First-principles data

## Ir(MeCp)(cod) adsorbed on Ir(111), cod: 1,5-cyclooctadiene
rev-vdW-DF2 results
change in zero-point vibrational energy (ZPVE) upon adsorption: -0.1 eV
net Bader charge of the adsorbate: 0.36 e
work-function difference between the surface with and without the adsorbate, one adsorbate per 1.61 nm²: -1.64 eV
highest-frequency harmonic mode of the adsorbate: 3131 cm⁻¹